{"compound": "Co4NiAl5", "space_group": "P4/m", "system": "neutral Al vacancy (8-fold site), 30-atom cell", "method": "DFT (PBE)", "mean outward shift of the defect site's first shell of neighbours [Å]": -0.010, "largest shift of a host atom [Å]": 0.042}